Q: What does r2SCAN+SOC give for Sn substituting for Ga in intermetallic HfZn3Ga3 in R-3m, rhombohedral (substitution level 1/12) (remark: doubtful: it includes the strain energy of another functional's geometry)?
A: The ΔE_sub is 0.41 eV.